compound  case  functional  remark  relative Gibbs energy of the post-reaction complex (25 °C, separated reactants as zero) [kJ/mol]
aqueous cleavage of the Si-O bond of Si(CH2Cl)(OH)2-OSiH3 (a cluster model of a low-k film or a silane's monolayer) by HF with H3O⁺  3 additional explicit water molecules, 1 M preassociated etchant, associative pathway  PBE0-D3(BJ)/SMD//B3LYP-D4  this method missed its lab check  10.8
Si-Si scission by F⁻(aq) (Si model cluster: SiH2(OH)-SiH2SiH3)  3 additional explicit water molecules, 1 M etchant, associative mechanism  LC-ωPBE-D3(BJ)/SMD//B3LYP-D4  this method missed its lab check  -45.5
NH4⁺-assisted Zr–O cleavage by aqueous HF2⁻ in the Zr(OH)3-OZr(OH)3 model of ZrO2  3 more waters included explicitly, 1 mol dm⁻³ etchant with its components already associated, metal first takes up the new ligand  ωB97M-V/SMD//B3LYP-D4  this method missed its lab check; includes the metal's uptake of water; the metal may hold too few waters; forms with a further bridge, which can be much lower, were left out  -100.9
the aqueous cleavage of the Si-O bond of SiF3-OSiH3 (a cluster model of SiO2) by H3PO4  3 further explicit waters, etchant at 1 mol/L, associative path  DLPNO-CCSD(T)/CBS//B3LYP-D4 plus ωB97M-V/SMD solvation  this method missed its lab check  43.1
reaction of H2F3⁻(aq) with the low-k SiOCH model cluster Si(CH3)(OH)2-OSiH3 that cleaves the Si–O bond  3 additional explicit water molecules, 1 M etchant, associative mechanism  ωB97M-V/C-PCM//B3LYP-D4  this method missed its lab check  25.5
the aqueous oxidation of the Ge-Si bond of Ge(SiH3)2(OH)-SiH3 (a cluster model of SiGe) by H2O2  3 further explicit waters, etchant at 1 mol/L, multistep oxidation  PBE0-D3(BJ)/SMD//B3LYP-D4  this method missed its lab check  -405.3
ethylenediamine-mediated aqueous Si–N bond hydrolysis in the Si(NH2)3-N(SiH3)2 cluster model of SiN_x  3 additional explicit water molecules, 1 M etchant, associative mechanism  PBE0-D3(BJ)/SMD//B3LYP-D4  this method missed its lab check  -13.5
aqueous Si(OH)3-NHBH2 + HF + H3O⁺ reaction (Si–N cleavage, SiBN cluster model)  3 additional explicit water molecules, 1 M preassociated etchant, associative pathway  ωB97M-V/C-PCM//B3LYP-D4  this method missed its lab check  -47.6